[LDA] WPd6Ga (P4/mmm), +2% biaxial strain in the (100) plane: density of states within about 0.2 eV of the Fermi level = 0.717 states/eV per atom
[HSE06] UPdSb (No. 194) (remark: doubtful: this method may have relaxed the cell to another structure than the given one): density of states within about 0.2 eV of the Fermi level = 0.576 states/eV per atom
[PBEsol] Hf2Nb3Te4 (No. 8): density of states within about 0.2 eV of the Fermi level = 0.447 states/eV per atom
[LAK] NiAuPd3Ag (P-6m2): density of states within about 0.2 eV of the Fermi level = 1.381 states/eV per atom, spin polarisation near the Fermi level = -77.11 %, largest spin moment on one atom = 0.850 μB
[LAK] W6NiGa (No. 200), (110) plane strained biaxially by +2.4%: density of states within about 0.2 eV of the Fermi level = 0.549 states/eV per atom
[r2SCAN] Ag4TeSe5 (No. 87): density of states within about 0.2 eV of the Fermi level = 0.505 states/eV per atom
[LDA] IrPd3 (Pm-3m) (remark: doubtful): density of states within about 0.2 eV of the Fermi level = 1.333 states/eV per atom, mean Fermi velocity = 3.338 10⁵ m/s
[HSEsol] TaMo2 (No. 227): density of states within about 0.2 eV of the Fermi level = 0.652 states/eV per atom
[HSEsol] diniobium carbide (No. 164), (11-20) plane strained biaxially by +1%: density of states within about 0.2 eV of the Fermi level = 0.215 states/eV per atom, mean Fermi velocity = 3.556 10⁵ m/s, energy relative to the unstrained cell = 3.861 meV/atom, mean in-plane stress, positive in tension = 4.709 GPa
[PBEsol] LiIrPb2O6 (No. 146): density of states within about 0.2 eV of the Fermi level = 0.425 states/eV per atom, shear modulus (Hill average) = 31.67 GPa, Young's modulus (Hill average) = 81.55 GPa, elastic constant C11 = 158.3 GPa, elastic constant C12 = 75.01 GPa, elastic constant C13 = 36.24 GPa
[HSE12] W5Mn3 (No. 139), in the unit cell of Fe5Mn3 (remark: doubtful: it relaxed to a cell whose proportions differ from the given one's by over 8%): density of states within about 0.2 eV of the Fermi level = 0.486 states/eV per atom
[BEEF-vdW] A15 V3Sn, uniaxial [111] strain of -3.6%: density of states within about 0.2 eV of the Fermi level = 1.435 states/eV per atom, energy relative to the unstrained cell = 1.087 meV/atom, uniaxial stress, positive in tension = -1.878 GPa
[r2SCAN] V4CrMn (No. 123), (100) plane strained biaxially by +2.4%: density of states within about 0.2 eV of the Fermi level = 0.822 states/eV per atom, mean in-plane stress, positive in tension = 9.998 GPa
[PBEsol] Sn2C3Si3 (Amm2): density of states within about 0.2 eV of the Fermi level = 0.324 states/eV per atom
[PBEsol] rock-salt ScN (Fm-3m): density of states within about 0.2 eV of the Fermi level = 0.029 states/eV per atom
[r2SCAN] Mo4CrMn3 (No. 123) (remark: doubtful): density of states within about 0.2 eV of the Fermi level = 0.906 states/eV per atom, spin polarisation near the Fermi level = 41.61 %, largest spin moment on one atom = 2.814 μB